DFT results

Within DFT-PBE, dititanium carbide (space group Fd3̄m, cubic) is found to have a bulk modulus B_0 of 141 GPa.